Calculated properties

Formula  Symmetry  Functional  Crystallographic density D_x [g cm⁻³]  Formation energy ΔE_cp relative to the most competing phases [meV per atom]  E_coh per atom [eV/atom]  N(E_F) [per eV per atom]
LaCu4Al2  Pnma, No. 62  DFT (r2SCAN)  6.72  23  4.14  0.34